Calculated properties

* rutile TiO2, (111) film strained 50% of the way to the lattice of MoO2, space group C2/c, the ideal rutile cell's axes a ≤ b, single domain at 0 K and fixed strain: r2SCAN+rVV10 with PBEsol's Born charges and ε∞ (remark: this method missed its lab check; undoped rutile TiO2 comes out much too soft) mean static permittivity 160, static permittivity normal to the film 177, static permittivity along a 116, static permittivity along b 116, static permittivity along c 248
* Hf₀.₅Zr₀.₅O₂ in the tetragonal P42/nmc structure with Sc replacing 6.25% of the cations, charge-balanced by vacancies on 1.56% of the O sites, on a (001) polar-phase template at -2% epitaxial strain, in its own energetically favored orientation, one Hf₁₅Zr₁₅Sc₂O₆₃ quasirandom configuration: r2SCAN+rVV10 (remark: this method missed its lab check) mean static permittivity (at fixed strain) 40.1, static permittivity normal to the film (at fixed strain, with its fourfold axis in the film's plane) 54.5, lowest principal static permittivity (at fixed strain) 18.8, middle principal static permittivity (at fixed strain) 45.3, highest principal static permittivity (at fixed strain) 56.1
* ZrO₂:Yb (18.8 cat%) in the monoclinic P21/c phase with compensating V_O on 4.69% of sites, relaxed lattice parameters and positions (zero stress), one Zr₂₆Yb₆O₆₁ SQS, no configurational averaging: r2SCAN+rVV10 (remark: the monoclinic phase is strongly distorted) mean static permittivity (at fixed strain) 19.7, lowest principal static permittivity (at fixed strain) 17.9, middle principal static permittivity (at fixed strain) 19.8, highest principal static permittivity (at fixed strain) 21.6
* HfO₂ in the tetragonal P42/nmc structure with Al replacing 6.25% of the cations, charge-balanced by vacancies on 1.56% of the O sites, on a (111) polar-phase template at -2% epitaxial strain, in its own energetically favored orientation, one Hf₃₀Al₂O₆₃ quasirandom configuration: LDA (remark: the same calculation in r2SCAN+rVV10 missed its lab check; the tetragonal cell is distorted, and is tetragonal only on average) mean static permittivity (at fixed strain) 25.4, static permittivity normal to the film (at fixed strain, with its fourfold axis at about 55° to the film's normal) 27.3, lowest principal static permittivity (at fixed strain) 19.2, middle principal static permittivity (at fixed strain) 25.7, highest principal static permittivity (at fixed strain) 31.3
* ZrO₂:Lu (6.25 cat%) in the monoclinic P21/c phase with compensating V_O on 1.56% of sites, on a (001) polar-phase template at 0% epitaxial strain, in its own energetically favored orientation, one Zr₃₀Lu₂O₆₃ quasirandom configuration: r2SCAN+rVV10 (remark: not checked against measurements) mean static permittivity (at fixed strain) 19.3, static permittivity normal to the film (at fixed strain, with its long axis along the film's normal and its twofold axis in the film's plane) 16.3, mean optical permittivity 4.84, lowest principal static permittivity (at fixed strain) 16.0, middle principal static permittivity (at fixed strain) 20.6, highest principal static permittivity (at fixed strain) 21.4
* tetragonal P42/nmc ZrO₂ with Ce substituting 6.25% of the cations, on a (001) polar-phase template at 0% epitaxial strain, in its own energetically favored orientation, one Zr₃₀Ce₂O₆₄ quasirandom configuration: GGA-PBEsol (remark: the same calculation in r2SCAN+rVV10 missed its lab check) mean static permittivity (at fixed strain) 55.9, static permittivity normal to the film (at fixed strain, with its fourfold axis in the film's plane) 73.0, lowest principal static permittivity (at fixed strain) 20.4, middle principal static permittivity (at fixed strain) 73.0, highest principal static permittivity (at fixed strain) 74.2
* HfO₂:Ni (9.38 cat%) in the monoclinic P21/c phase with compensating V_O on 4.69% of sites, relaxed lattice parameters and positions (zero stress), one Hf₂₉Ni₃O₆₁ SQS, no configurational averaging: HSE (remark: an electronic state is unsure) mean static permittivity (at fixed strain) 16.2, lowest principal static permittivity (at fixed strain) 14.4, middle principal static permittivity (at fixed strain) 16.9, highest principal static permittivity (at fixed strain) 17.4
* Hf₀.₅Zr₀.₅O₂:Ga (6.25 cat%) in the monoclinic P21/c phase with compensating V_O on 1.56% of sites, on a (001) polar-phase template at -2% epitaxial strain, in its own energetically favored orientation, one Hf₁₅Zr₁₅Ga₂O₆₃ quasirandom configuration: r²SCAN (remark: not checked against measurements) mean static permittivity (at fixed strain) 18.3, static permittivity normal to the film (at fixed strain, with its long axis along the film's normal and its twofold axis in the film's plane) 16.0, mean optical permittivity 4.68, lowest principal static permittivity (at fixed strain) 15.4, middle principal static permittivity (at fixed strain) 19.4, highest principal static permittivity (at fixed strain) 20.1
* tetragonal (P42/nmc) ZrO2 with Mg on 3.12% of the cation sites and compensating vacancies on 1.56% of the O sites, stress-free, one quasi-random Zr31MgO63 cell: GGA-PBEsol (remark: the same calculation in r2SCAN+rVV10 missed its lab check) mean static permittivity (at fixed strain) 50.7, lowest principal static permittivity (at fixed strain) 20.6, middle principal static permittivity (at fixed strain) 63.9, highest principal static permittivity (at fixed strain) 67.5
* P42/nmc tetragonal modification of ZrO₂, polar-phase (111) in-plane lattice, ε∥ = +2%, this phase in its lowest-energy epitaxial orientation: LDA (remark: the same calculation in r2SCAN+rVV10 missed its lab check; functionals disagree widely) mean static permittivity (at fixed strain) 49.8, static permittivity normal to the film (at fixed strain, with its fourfold axis at about 55° to the film's normal) 31.1, lowest principal static permittivity (at fixed strain) 19.0, middle principal static permittivity (at fixed strain) 41.4, highest principal static permittivity (at fixed strain) 88.9
* monoclinic (P21/c) ZrO2 with uncompensated vacancies on 1.56% of the O sites, clamped to the polar phase's (111) plane at +2% biaxial strain, in its own lowest orientation, Zr32O63 cell: GGA-PBEsol (remark: not checked against measurements) mean static permittivity (at fixed strain) 22.2, static permittivity normal to the film (at fixed strain, with its long axis at about 55° to the film's normal, its twofold axis at about 55° to the film's normal and the normal within its obtuse angle) 22.9, mean optical permittivity 5.73, lowest principal static permittivity (at fixed strain) 18.3, middle principal static permittivity (at fixed strain) 23.7, highest principal static permittivity (at fixed strain) 24.6
* tetragonal P42/nmc ZrO₂ with Ge substituting 6.25% of the cations, on a (111) polar-phase template at -3% epitaxial strain, in its own energetically favored orientation, one Zr₃₀Ge₂O₆₄ quasirandom configuration: r²SCAN (remark: the same calculation in r2SCAN+rVV10 missed its lab check; the tetragonal cell is distorted, and is tetragonal only on average) mean static permittivity (at fixed strain) 28.0, static permittivity normal to the film (at fixed strain, with its fourfold axis at about 55° to the film's normal) 27.5, lowest principal static permittivity (at fixed strain) 18.0, middle principal static permittivity (at fixed strain) 32.8, highest principal static permittivity (at fixed strain) 33.1
* O-deficient t-Hf₀.₅Zr₀.₅O₂ (P42/nmc) with 3.12% of O sites vacant and uncompensated, on a (111) polar-phase template at -2% epitaxial strain, in its own energetically favored orientation, one Hf₁₆Zr₁₆O₆₂ quasirandom configuration: r²SCAN (remark: the same calculation in r2SCAN+rVV10 missed its lab check; the tetragonal cell is distorted, and is tetragonal only on average; linear only in small fields; functionals disagree widely) mean static permittivity (at fixed strain) 26.3, static permittivity normal to the film (at fixed strain, with its fourfold axis at about 55° to the film's normal) 23.9, lowest principal static permittivity (at fixed strain) 16.5, middle principal static permittivity (at fixed strain) 28.9, highest principal static permittivity (at fixed strain) 33.4
* tetragonal (P42/nmc) Hf0.5Zr0.5O2 with Si on 12.5% of the cation sites, stress-free, one quasi-random Hf14Zr14Si4O64 cell: HSE (remark: the same calculation in r2SCAN+rVV10 missed its lab check; the tetragonal cell is distorted, and is tetragonal only on average; the cell is held, and may deform if free) mean static permittivity (at fixed strain) 28.7, lowest principal static permittivity (at fixed strain) 18.9, middle principal static permittivity (at fixed strain) 32.6, highest principal static permittivity (at fixed strain) 34.5
* oxygen-deficient In-doped rutile TiO₂ (2 Ti-site In and 1 O vacancy in 8 f.u.), T = 0 K, single domain, strain fixed at the zero-stress geometry, most favorable configuration found, SG Imm2, ideal rutile cell axes, a ≤ b: r2SCAN+rVV10 with PBEsol's Born charges and ε∞ (remark: this method missed its lab check; undoped rutile TiO2 comes out much too soft) mean static permittivity 34.0, static permittivity along a 34.6, static permittivity along b 34.6, static permittivity along c 32.8
* anatase TiO2 with 4 interstitial H and 1 Ti vacancy in 8 formula units, lowest arrangement found, stress-free, space group P1, the ideal anatase cell's axes a ≤ b, single domain at 0 K and fixed strain: LDA (remark: the same calculation in r2SCAN+rVV10 missed its lab check) mean static permittivity 33.1, static permittivity along a 41.5, static permittivity along b 38.8, static permittivity along c 19.1
* polar Pca2₁ Hf₀.₅Zr₀.₅O₂ containing Sr on 3.12% of cation sites together with compensating O-site vacancies on 1.56% of O sites, (001) growth plane, -3% biaxial strain, disorder represented by a single quasi-random Zr₁₆Hf₁₅SrO₆₃ supercell: GGA-PBEsol (remark: not checked against measurements) mean static permittivity (at fixed strain) 22.4, static permittivity normal to the film (at fixed strain) 25.1, mean optical permittivity 5.30, static permittivity along the long axis a (at fixed strain) 19.4, static permittivity along b (at fixed strain) 22.8, static permittivity along the polar axis c (at fixed strain) 25.1
* tetragonal (P42/nmc) Hf₀.₅Zr₀.₅O₂ co-doped with Y on 3.12% and Ga on 3.12% of the cation sites, with compensating vacancies on 1.56% of the O sites, relaxed lattice parameters and positions (zero stress), one Hf₁₅Zr₁₅YGaO₆₃ SQS, no configurational averaging: GGA-PBEsol (remark: the same calculation in r2SCAN+rVV10 missed its lab check; the tetragonal cell is distorted, and is tetragonal only on average; linear only in small fields) mean static permittivity (at fixed strain) 45.1, lowest principal static permittivity (at fixed strain) 20.7, middle principal static permittivity (at fixed strain) 46.4, highest principal static permittivity (at fixed strain) 68.1
* monoclinic (P21/c) HfO2 with N on 1.56% of the anion sites and F on 1.56% of the anion sites, stress-free, Hf32O62NF cell: r2SCAN+rVV10 mean static permittivity (at fixed strain) 17.2, lowest principal static permittivity (at fixed strain) 14.3, middle principal static permittivity (at fixed strain) 17.9, highest principal static permittivity (at fixed strain) 19.3
* monoclinic Hf₀.₅Zr₀.₅O₂ (P21/c) alloyed with La and P at 6.25% and 6.25% of the metal sites, respectively, relaxed lattice parameters and positions (zero stress), one Hf₁₄Zr₁₄La₂P₂O₆₄ SQS, no configurational averaging: GGA-PBEsol mean static permittivity (at fixed strain) 20.6, lowest principal static permittivity (at fixed strain) 17.2, middle principal static permittivity (at fixed strain) 19.3, highest principal static permittivity (at fixed strain) 25.3
* orthorhombic Pca2_1 ZrO₂:La (6.25% of cation sites) with compensating vacancies on 1.56% and additional uncompensated vacancies on 1.56% of the O sites, relaxed lattice parameters and positions (zero stress), one Zr₃₀La₂O₆₂ SQS, no configurational averaging: r2SCAN+rVV10 (remark: not checked against measurements; the gap is narrow, which makes responses unsure) mean static permittivity (at fixed strain) 26.8, mean optical permittivity 5.56, static permittivity along the long axis a (at fixed strain) 22.4, static permittivity along b (at fixed strain) 28.0, static permittivity along the polar axis c (at fixed strain) 30.1
* P21/c Hf₀.₅Zr₀.₅O₂, on a (011) polar-phase template at -3% epitaxial strain, in its own energetically favored orientation, one Hf₁₆Zr₁₆O₆₄ quasirandom configuration: LDA (remark: not checked against measurements) mean static permittivity (at fixed strain) 19.3, static permittivity normal to the film (at fixed strain, with its long axis at about 45° to the film's normal, its twofold axis in the film's plane and the normal within its acute angle) 18.0, mean optical permittivity 5.11, lowest principal static permittivity (at fixed strain) 15.8, middle principal static permittivity (at fixed strain) 19.2, highest principal static permittivity (at fixed strain) 23.0
* polar Pca2₁ ZrO₂ containing Ca on 3.12% of cation sites together with compensating O-site vacancies on 1.56% of O sites, (111) growth plane, -1% biaxial strain, disorder represented by a single quasi-random Zr₃₁CaO₆₃ supercell: r2SCAN+rVV10 (remark: not checked against measurements) mean static permittivity (at fixed strain) 24.5, static permittivity normal to the film (at fixed strain) 25.6, mean optical permittivity 4.99, static permittivity along the long axis a (at fixed strain) 20.8, static permittivity along b (at fixed strain) 25.3, static permittivity along the polar axis c (at fixed strain) 27.3
* CaTiO₃ perovskite, (001) film at -1% biaxial strain, space group Pm, pseudocubic axes a ≤ b, single domain at 0 K and fixed strain: GGA-PBEsol (remark: the same calculation in r2SCAN+rVV10 missed its lab check; functionals disagree over twofold along one direction; functionals disagree on whether it's polar; the cell is polar, so this may be a frozen ferroelectric's response; r2SCAN+rVV10 overestimates undoped CaTiO3's permittivity) mean static permittivity 136, static permittivity normal to the film 137, static permittivity along a 134, static permittivity along b 137, static permittivity along c 137
* ZrO₂ in the tetragonal P42/nmc structure with Be replacing 6.25% of the cations, charge-balanced by vacancies on 3.12% of the O sites, relaxed lattice parameters and positions (zero stress), one Zr₃₀Be₂O₆₂ SQS, no configurational averaging: LDA (remark: the same calculation in r2SCAN+rVV10 missed its lab check) mean static permittivity (at fixed strain) 34.7, lowest principal static permittivity (at fixed strain) 22.5, middle principal static permittivity (at fixed strain) 33.7, highest principal static permittivity (at fixed strain) 47.8
* tetragonal (P42/nmc) HfO2 with Sc on 6.25% of the cation sites and Nb on 6.25% of the cation sites, stress-free, one quasi-random Hf28Sc2Nb2O64 cell: r²SCAN (remark: the same calculation in r2SCAN+rVV10 missed its lab check; the tetragonal cell is distorted, and is tetragonal only on average; the cell is held, and may deform if free; linear only in small fields; functionals disagree widely) mean static permittivity (at fixed strain) 51.8, lowest principal static permittivity (at fixed strain) 18.1, middle principal static permittivity (at fixed strain) 57.7, highest principal static permittivity (at fixed strain) 79.6
* Si-doped monoclinic ZrO₂ (P21/c) with 6.25% of cation sites substituted, on a (111) polar-phase template at +2% epitaxial strain, in its own energetically favored orientation, one Zr₃₀Si₂O₆₄ quasirandom configuration: r2SCAN+rVV10 (remark: not checked against measurements) mean static permittivity (at fixed strain) 20.6, static permittivity normal to the film (at fixed strain, with its long axis at about 55° to the film's normal, its twofold axis at about 55° to the film's normal and the normal within its obtuse angle) 21.0, mean optical permittivity 4.92, lowest principal static permittivity (at fixed strain) 17.3, middle principal static permittivity (at fixed strain) 21.8, highest principal static permittivity (at fixed strain) 22.8
* polar Pca2₁ Hf₀.₅Zr₀.₅O₂ containing Ca on 3.12% of cation sites together with compensating O-site vacancies on 1.56% of O sites, (111) growth plane, +1% biaxial strain, disorder represented by a single quasi-random Zr₁₆Hf₁₅CaO₆₃ supercell: r2SCAN+rVV10 (remark: not checked against measurements) mean static permittivity (at fixed strain) 24.1, static permittivity normal to the film (at fixed strain) 23.7, mean optical permittivity 4.83, static permittivity along the long axis a (at fixed strain) 20.7, static permittivity along b (at fixed strain) 25.5, static permittivity along the polar axis c (at fixed strain) 26.0
* TiO₂/SnO₂ superlattice (rutile phase, (001) stacking), single-domain P-421m phase at 0 K, repeating sequence of 2 and 2 cation layers, strain clamped at the stress-free state, undistorted rutile axes with a ≤ b: GGA-PBEsol (remark: the same calculation in r2SCAN+rVV10 missed its lab check; undoped rutile TiO2 comes out much too soft) mean static permittivity 81.2, static permittivity normal to the layers 26.4, static permittivity along a 109, static permittivity along b 109, static permittivity along c 26.4
* TiO₂/SiO₂ superlattice (rutile phase, (100) stacking), 1 and 1 cation planes in turn, stress-free, space group Cmmm, the ideal rutile cell's axes, single domain at 0 K and fixed strain: LDA (remark: the same calculation in r2SCAN+rVV10 missed its lab check; undoped rutile TiO2 comes out much too soft) mean static permittivity 85.6, static permittivity normal to the layers 25.0, static permittivity along a 25.1, static permittivity along b 25.1, static permittivity along c 207
* P42/nmc tetragonal modification of HfO₂, polar-phase (001) in-plane lattice, ε∥ = -3%, this phase in its lowest-energy epitaxial orientation: r²SCAN (remark: the same calculation in r2SCAN+rVV10 missed its lab check) mean static permittivity (at fixed strain) 65.7, static permittivity normal to the film (at fixed strain, with its fourfold axis along the film's normal) 16.2, lowest principal static permittivity (at fixed strain) 16.2, middle principal static permittivity (at fixed strain) 75.4, highest principal static permittivity (at fixed strain) 105.4
* silicon-alloyed rutile TiO₂ containing 1 Si in place of Ti per 8 formula units, (110) film clamped to the lattice of SnO2, space group P1, the ideal rutile cell's axes a ≤ b, single domain at 0 K and fixed strain: r2SCAN+rVV10 with PBEsol's Born charges and ε∞ (remark: this method missed its lab check; for one orientation of the dopants; the cell is polar, so this may be a frozen ferroelectric's response; undoped rutile TiO2 comes out much too soft) mean static permittivity 43.2, static permittivity normal to the film 36.7, static permittivity along a 43.9, static permittivity along b 38.7, static permittivity along c 46.9